OFR2 run on ordered Cd0.25Zn0.25Hg0.5S0.25Te0.75 [No. 38] finished: ΔH_mix relative to CdHg3STe3 (Amm2) and CdZn3STe3 (Amm2) = 2.251 meV atom⁻¹